DFT (r2SCAN) gives a Ga atom (bonded to 4 O; 3.85 Å from the defect) at interstitial H (charge +1; as a hydroxyl; nearest metals Zn at 2.5 Å, Zn at 2.6 Å, Zn at 2.6 Å, Zn at 2.7 Å and Zn at 2.7 Å) in amorphous gallium-zinc oxide (1:5 Ga:Zn) (remark: such values missed their lab check; a learned potential made the glass; includes a lasting rearrangement of the glass; the sign means little, as η is near 1) a gallium-71 quadrupolar coupling C_Q of 8.2 MHz and an asymmetry η_Q of the quadrupole coupling tensor of 0.94.
hybrid DFT (HSE06) predicts that Ni on Hf's site in HfSiO4 (I41/amd) (net spin 3 μB at charge -1 and 2 μB at charge -2) (remark: such values missed their lab check) has a Franck–Condon relaxation energy in charge state -1 after a vertical transition from charge state -2 of 0.88 eV, a Huang–Rhys factor in charge state -1, starting from the geometry of charge state -2 of 20, an effective phonon energy ħΩ in charge state -1, along the -1/-2 configuration coordinate of 33 meV, a Franck–Condon relaxation energy in charge state -2 after a vertical transition from charge state -1 of 1.03 eV, a Huang–Rhys factor in charge state -2, starting from the geometry of charge state -1 of 25 and an effective phonon energy ħΩ in charge state -2, along the -1/-2 configuration coordinate of 34 meV.
DD-PBE0 on HSE06 geometries gives a C dopant on an Al site next to a Mg dopant on an Al site in α-alumina (charge +1, spin 1/2, about C1 symmetry, nucleus: O with 3 Al at 1.77 to 1.87 Å, 2.61 Å from the atom with the most spin) an isotropic hyperfine interaction with the oxygen-17 nucleus of -8.09 MHz, an anisotropic ¹⁷O hyperfine coupling constant b (A∥ = a + 2b) of -5.00 MHz, a ¹⁷O quadrupole coupling constant of 3.84 MHz and a Voronoi spin population of the atom of 0.026 electrons.
PBEsol on rescaled r2SCAN geometries gives a freestanding 1.53 nm (111) film of Al2Sc (Fd-3m) ([1-21] transport at 300 K, 13 atomic layers, two Al-terminated surfaces with an as-cut outer Al–Sc interlayer distance of 1.64 Å) (remark: not checked against measurements) a width-normalized ballistic conductance at ΔE_F = -0.2 eV of 10.5 G₀/nm, a width-normalized ballistic conductance at ΔE_F = -0.1 eV of 9.09 G₀/nm, a width-normalized ballistic conductance at ΔE_F = +0.1 eV of 8.01 G₀/nm and a width-normalized ballistic conductance at ΔE_F = +0.2 eV of 6.54 G₀/nm.